Calculated properties

## Ge₅HfN₈ (#166)
HSE06 results
calculated band gap: 2.3 eV